First-principles data

With HSE06, we obtain for KCuHfSe3 (Cmcm) (temperature: 300) a largest eigenvalue of the κl tensor at 300 K (HSE06 + BTE) of 2.37 W/(m·K), an average lattice thermal conductivity without isotope scattering at 300 K from the Boltzmann transport equation using HSE06 of 1.58 W/(m·K), a relative contribution of four-phonon processes to the scattering of heat-carrying modes at 300 K, from the Boltzmann transport equation with HSE06 of 14.6 %, a phonon MFP at 50% of cumulative κL at 300 K from the HSE06 Boltzmann transport equation of 12.1 nm, a κL along a at 300 K (HSE06, BTE) of 2.37 W/(m·K) and a lattice thermal conductivity along the b axis at 300 K from the Boltzmann transport equation with HSE06 of 0.45 W/(m·K).

With HSE06, we obtain for orthorhombic MgZn2S3 (Cmc21, no. 36) (temperature: 300) a largest eigenvalue of the κl tensor at 300 K (HSE06 + BTE) of 16.72 W/(m·K), an average lattice thermal conductivity without isotope scattering at 300 K from the Boltzmann transport equation using HSE06 of 15.95 W/(m·K), a relative contribution of four-phonon processes to the scattering of heat-carrying modes at 300 K, from the Boltzmann transport equation with HSE06 of 9.5 %, a phonon MFP at 50% of cumulative κL at 300 K from the HSE06 Boltzmann transport equation of 284.6 nm, a κL along a at 300 K (HSE06, BTE) of 14.42 W/(m·K) and a lattice thermal conductivity along the b axis at 300 K from the Boltzmann transport equation with HSE06 of 15.36 W/(m·K).

With HSE06, we obtain for Hg2ZnSe3 (Imm2) (temperature: 300) (remark: k-mesh untested) a largest eigenvalue of the κl tensor at 300 K (HSE06 + BTE) of 1.51 W/(m·K), an average lattice thermal conductivity without isotope scattering at 300 K from the Boltzmann transport equation using HSE06 of 1.27 W/(m·K), a κL along a at 300 K (HSE06, BTE) of 1.51 W/(m·K), a lattice thermal conductivity along the b axis at 300 K from the Boltzmann transport equation with HSE06 of 1.06 W/(m·K) and a κL along c at 300 K (HSE06, phonon BTE) of 1.22 W/(m·K).

With HSE06, we obtain for RbAgPS3 (C2/m) a largest eigenvalue of the κl tensor at 300 K (HSE06 + BTE) of 0.77 W/(m·K).

With HSE06, we obtain for triclinic Na2Se2O7 (P-1, no. 2) a largest eigenvalue of the κl tensor at 300 K (HSE06 + BTE) of 1.04 W/(m·K).

Calculations on Ba4HfO6 (R-3c) (temperature: 300) with HSE06 yield a largest eigenvalue of the κl tensor at 300 K (HSE06 + BTE) of 2.57 W/(m·K), an average lattice thermal conductivity without isotope scattering at 300 K from the Boltzmann transport equation using HSE06 of 1.98 W/(m·K), a relative contribution of four-phonon processes to the scattering of heat-carrying modes at 300 K, from the Boltzmann transport equation with HSE06 of 11.0 %, a phonon MFP at 50% of cumulative κL at 300 K from the HSE06 Boltzmann transport equation of 9.0 nm, a κL along a at 300 K (HSE06, BTE) of 1.67 W/(m·K) and a lattice thermal conductivity along the b axis at 300 K from the Boltzmann transport equation with HSE06 of 1.67 W/(m·K).

Calculations on orthorhombic Y2TiO5 (Pnma) with HSE06 yield a largest eigenvalue of the κl tensor at 300 K (HSE06 + BTE) of 9.77 W/(m·K).

With HSE06, we obtain for tetragonal BaCu2S2 (I41/amd, no. 141) a largest eigenvalue of the κl tensor at 300 K (HSE06 + BTE) of 2.12 W/(m·K).

Calculations on cubic Ca2SiO4 (Fd-3m, no. 227) with HSE06 yield a largest eigenvalue of the κl tensor at 300 K (HSE06 + BTE) of 8.06 W/(m·K).

With HSE06, we obtain for rhombohedral MgCN2 (R-3m, no. 166) a largest eigenvalue of the κl tensor at 300 K (HSE06 + BTE) of 25.84 W/(m·K).

With HSE06, we obtain for orthorhombic ordered Mg2.5Zn0.5N2 (Pmmn, no. 59) a largest eigenvalue of the κl tensor at 300 K (HSE06 + BTE) of 8.03 W/(m·K).

Calculations on rhombohedral Al6Ge5 (R-3c, no. 167) with HSE06 yield a largest eigenvalue of the κl tensor at 300 K (HSE06 + BTE) of 6.94 W/(m·K).

Calculations on monoclinic Cd3V2O8 (C2/m, no. 12) with HSE06 yield a largest eigenvalue of the κl tensor at 300 K (HSE06 + BTE) of 2.92 W/(m·K).

With HSE06, we obtain for monoclinic La2OS2 (P21/c, no. 14) a largest eigenvalue of the κl tensor at 300 K (HSE06 + BTE) of 3.54 W/(m·K).

With HSE06, we obtain for tetragonal MgGeP2 (I-42d, no. 122) a largest eigenvalue of the κl tensor at 300 K (HSE06 + BTE) of 26.34 W/(m·K).

With HSE06, we obtain for rhombohedral LuBiS3 (R3c, no. 161) (temperature: 300) a largest eigenvalue of the κl tensor at 300 K (HSE06 + BTE) of 2.17 W/(m·K), an average lattice thermal conductivity without isotope scattering at 300 K from the Boltzmann transport equation using HSE06 of 1.95 W/(m·K), a relative contribution of four-phonon processes to the scattering of heat-carrying modes at 300 K, from the Boltzmann transport equation with HSE06 of 12.3 %, a phonon MFP at 50% of cumulative κL at 300 K from the HSE06 Boltzmann transport equation of 22.0 nm, a κL along a at 300 K (HSE06, BTE) of 1.84 W/(m·K) and a lattice thermal conductivity along the b axis at 300 K from the Boltzmann transport equation with HSE06 of 1.84 W/(m·K).

With HSE06, we obtain for orthorhombic Li2SiS3 (Cmc21, no. 36) a largest eigenvalue of the κl tensor at 300 K (HSE06 + BTE) of 7.43 W/(m·K).

Calculations on tetragonal GeO2 (I-42d, no. 122) with HSE06 yield a largest eigenvalue of the κl tensor at 300 K (HSE06 + BTE) of 11.19 W/(m·K).

With HSE06, we obtain for NiCO3 (R-3c) (temperature: 300) (remark: without scattering by spins) a largest eigenvalue of the κl tensor at 300 K (HSE06 + BTE) of 11.95 W/(m·K), an average lattice thermal conductivity without isotope scattering at 300 K from the Boltzmann transport equation using HSE06 of 12.23 W/(m·K), a κL along a at 300 K (HSE06, BTE) of 11.95 W/(m·K), a lattice thermal conductivity along the b axis at 300 K from the Boltzmann transport equation with HSE06 of 11.95 W/(m·K) and a κL along c at 300 K (HSE06, phonon BTE) of 11.92 W/(m·K).

Calculations on CuCdAlTe3 (Cm) with HSE06 yield a largest eigenvalue of the κl tensor at 300 K (HSE06 + BTE) of 5.87 W/(m·K).

Calculations on CdIn2S4 (Fd-3m) (temperature: 300) with HSE06 yield a largest eigenvalue of the κl tensor at 300 K (HSE06 + BTE) of 5.80 W/(m·K), an average lattice thermal conductivity without isotope scattering at 300 K from the Boltzmann transport equation using HSE06 of 5.82 W/(m·K), a relative contribution of four-phonon processes to the scattering of heat-carrying modes at 300 K, from the Boltzmann transport equation with HSE06 of 9.7 %, a phonon MFP at 50% of cumulative κL at 300 K from the HSE06 Boltzmann transport equation of 161.5 nm, a κL along a at 300 K (HSE06, BTE) of 5.80 W/(m·K) and a lattice thermal conductivity along the b axis at 300 K from the Boltzmann transport equation with HSE06 of 5.80 W/(m·K).

With HSE06, we obtain for triclinic Sr3Ge2B6O16 (P-1, no. 2) a largest eigenvalue of the κl tensor at 300 K (HSE06 + BTE) of 3.88 W/(m·K).

Calculations on tetragonal AgAlTe2 (I-42d, no. 122) (temperature: 300) with HSE06 yield a largest eigenvalue of the κl tensor at 300 K (HSE06 + BTE) of 2.01 W/(m·K), an average lattice thermal conductivity without isotope scattering at 300 K from the Boltzmann transport equation using HSE06 of 1.98 W/(m·K), a relative contribution of four-phonon processes to the scattering of heat-carrying modes at 300 K, from the Boltzmann transport equation with HSE06 of 21.6 %, a phonon MFP at 50% of cumulative κL at 300 K from the HSE06 Boltzmann transport equation of 88.0 nm, a κL along a at 300 K (HSE06, BTE) of 2.01 W/(m·K) and a lattice thermal conductivity along the b axis at 300 K from the Boltzmann transport equation with HSE06 of 2.01 W/(m·K).

With HSE06, we obtain for ZnAl2O4 spinel a largest eigenvalue of the κl tensor at 300 K (HSE06 + BTE) of 29.45 W/(m·K) and a relative increase in HSE06 κph at T = 300 K with all elements monoisotopic of 2.98 %.

With HSE06, we obtain for cubic CaCu3O4 (Pm-3n, no. 223) (temperature: 300) (remark: without scattering by spins) a largest eigenvalue of the κl tensor at 300 K (HSE06 + BTE) of 17.52 W/(m·K), an average lattice thermal conductivity without isotope scattering at 300 K from the Boltzmann transport equation using HSE06 of 17.92 W/(m·K), a κL along a at 300 K (HSE06, BTE) of 17.52 W/(m·K), a lattice thermal conductivity along the b axis at 300 K from the Boltzmann transport equation with HSE06 of 17.52 W/(m·K) and a κL along c at 300 K (HSE06, phonon BTE) of 17.52 W/(m·K).

Calculations on tetragonal Ca4Sb2Te (I-42d, no. 122) with HSE06 yield a largest eigenvalue of the κl tensor at 300 K (HSE06 + BTE) of 1.64 W/(m·K).

With HSE06, we obtain for hexagonal KSi2O3N (P6322, no. 182) a largest eigenvalue of the κl tensor at 300 K (HSE06 + BTE) of 6.41 W/(m·K).

Calculations on hexagonal Ba3(BO3)As (P63/mmc, no. 194) with HSE06 yield a largest eigenvalue of the κl tensor at 300 K (HSE06 + BTE) of 1.56 W/(m·K).

Calculations on cubic PtSnTe (P213, no. 198) with HSE06 yield a largest eigenvalue of the κl tensor at 300 K (HSE06 + BTE) of 11.82 W/(m·K).

Calculations on monoclinic SrGa2O4 (P21/m, no. 11) (temperature: 300) with HSE06 yield a largest eigenvalue of the κl tensor at 300 K (HSE06 + BTE) of 10.18 W/(m·K), an average lattice thermal conductivity without isotope scattering at 300 K from the Boltzmann transport equation using HSE06 of 8.21 W/(m·K), a relative contribution of four-phonon processes to the scattering of heat-carrying modes at 300 K, from the Boltzmann transport equation with HSE06 of 4.3 %, a phonon MFP at 50% of cumulative κL at 300 K from the HSE06 Boltzmann transport equation of 43.0 nm, a κL along a at 300 K (HSE06, BTE) of 10.17 W/(m·K) and a lattice thermal conductivity along the b axis at 300 K from the Boltzmann transport equation with HSE06 of 8.19 W/(m·K).

With HSE06, we obtain for Cu2SnSe2S (Cmc21) (temperature: 300) a largest eigenvalue of the κl tensor at 300 K (HSE06 + BTE) of 5.68 W/(m·K), an average lattice thermal conductivity without isotope scattering at 300 K from the Boltzmann transport equation using HSE06 of 5.13 W/(m·K), a relative contribution of four-phonon processes to the scattering of heat-carrying modes at 300 K, from the Boltzmann transport equation with HSE06 of 20.5 %, a phonon MFP at 50% of cumulative κL at 300 K from the HSE06 Boltzmann transport equation of 257.2 nm, a κL along a at 300 K (HSE06, BTE) of 4.88 W/(m·K) and a lattice thermal conductivity along the b axis at 300 K from the Boltzmann transport equation with HSE06 of 4.73 W/(m·K).

Calculations on tetragonal CuCd2GaTe4 (I-42m, no. 121) with HSE06 yield a largest eigenvalue of the κl tensor at 300 K (HSE06 + BTE) of 4.27 W/(m·K).